Computed values

Q: What does r2SCAN give for Rb2Hf(PO4)2 (P-3)?
A: The electron mass m* in the basal (ab) plane is 0.58 m_0 and the electron effective mass along c is 0.70 m_0.

Q: What does r2SCAN+U+rVV10 give for ordered Rb0.5K0.5VCl4 (R-3, No. 148)?
A: The shortest V–Cl distance is 2.23 Å, the shortest K–Cl distance is 3.14 Å and the shortest Rb–Cl distance is 3.46 Å.

Task: estimate the r2SCAN result for LaMg4Cu (P-62m).
Answer: ρλ product along the least favorable axis 39.5 ×10⁻¹⁶ Ω m²

Task: estimate the r2SCAN+rVV10 result for KBr·H2O (Pmma, No. 51).
Answer: formation energy from the elements -1.40 eV per atom

Q: What does r2SCAN+rVV10 give for PdPbLi2Cl8 (P-1, No. 2)?
A: The calculated direct band gap is 0.81 eV and the calculated band gap in the presence of spin-orbit coupling is 0.74 eV.

Task: estimate the r2SCAN result for HfScSi2 (Amm2, No. 38).
Answer: imaginary part of the dielectric constant due to interband transitions at 0.5 eV 32, imaginary part of the dielectric constant due to interband transitions at 0.75 eV 29, imaginary part of the dielectric constant due to interband transitions at 1 eV 24, imaginary part of the dielectric constant due to interband transitions at 1.25 eV 23, imaginary part of the dielectric constant due to interband transitions at 1.5 eV 20 and imaginary part of the dielectric constant due to interband transitions at 2 eV 17

Task: estimate the r2SCAN+rVV10 result for La6As3TeSe2 (C2/m, No. 12).
Answer: bandwidth of hyperbolic dispersion 0.00 eV and mean imaginary part of the interband dielectric function from 800 to 2500 nm 1.8

Q: What does r2SCAN give for SnAg (Cmcm, No. 63)?
A: The CIE L* is 89, the CIELAB red-green coordinate a* is 0.00, the CIELAB b* is 1 and the CIELAB chroma is 1.